Calculated properties

compound, symmetry, system, theory, remark, formation energy from the elements [eV per atom], measured
strontium lanthanum gallate, "I4mm, #107", -, DFT-PBE, -, -2.75, -
ZrSi5N8, Pm, -, AM05, doubtful: it includes the strain energy of another functional's geometry, -1.20, -
ScNbSi₂, "Pmc2₁, #26", -, PET-OMAD-S (machine-learned potential), -, -0.81, -
ZrReS₂Te₂, "P6̄m2, #187", -, PET-OMat-S (machine-learned potential), doubtful: it includes the strain energy of another functional's geometry, -0.38, -
GdPt2AgZn2, Imm2, -, PET-OMat-S (machine-learned potential), -, -0.69, -
Ca5TiMn4O15, Pmm2, -, PBE+U, -, -2.65, -
CaCdGeP₂, "P6₃mc, #186", -, DFT-r2SCAN, -, -0.52, -
WAsBr, "P3m1, #156", -, MS2, doubtful: it includes the strain energy of another functional's geometry, 0.16, -
ZrGeH₃, "Cmcm, #63", -, DFT-PBE, -, -0.25, -
B1 erbium monosulfide, -, -, DFT-r2SCAN, not the ground state; doubtful: it includes the strain energy of another functional's geometry, -2.13, -
Co₆PtNi, "P6̄m2, #187", -, MACE-MPA-0 (machine-learned potential), -, -0.03, -
LiBiO₂, "P4mm, #99", -, PBE+D3(BJ), -, -1.52, -
In2Te2S, -, sheet, DFT-PBEsol, doubtful: it includes the strain energy of another functional's geometry, -0.23, -
HfZrNb₂O₈, "P2, #3", -, DFT-PBEsol, -, -3.05, -
hafnium(IV) silicate, "F4̄3m, #216", -, RPBE, -, -2.87, "HfSiO4 (hafnon (zircon structure), I41/amd): formation enthalpy = -2050.6 kJ/mol, or -3.5422 eV/atom (298 K, drop solution calorimetry)"
TlLaAsCl, "R3m, #160", -, DFT-PBEsol, -, -1.26, -